First-principles data

At the MS-PBEl level, BaCuCrTe₃ in P2₁/m, No. 11 shows a magnetic moment per atom of 0.5 Bohr magnetons per atom.
At the r2SCAN level, LaVNiP₂ in I4̄m2, No. 119 shows a magnetic moment per atom of 0.4 Bohr magnetons per atom.
According to PBEsol, the (100) surface of Zn2Cr3O8 in C2/m (9.5 Å film) has a magnetic moment per atom of 0.5 Bohr magnetons per atom.
At the r2SCAN+rVV10 level, the (101) face of Ruddlesden-Popper Sr₃Fe₂O₆ (slab thickness = 11.2 Å) (remark: not the ground state) shows a magnetic moment per atom of 0.9 Bohr magnetons per atom.
At the r2SCAN level, the (11-20) surface of PbMn2O6 in P-31m (9.8 Å film) (remark: not the ground state) shows a magnetic moment per atom of 0.6 Bohr magnetons per atom.
According to PBEsol, the (100) surface of HfFeGe in P4/nmm (9.6 Å film) has a magnetic moment per atom of 0.2 Bohr magnetons per atom.
According to r2SCAN, the (110) face of Mn₃Fe₄ in C2/m, No. 12 (slab thickness = 3.8 Å) has a magnetic moment per atom of 3.2 Bohr magnetons per atom.
At the HSE06 level, Co2Ni2Cu in P-3m1 shows a magnetic moment per atom of 1.2 Bohr magnetons per atom.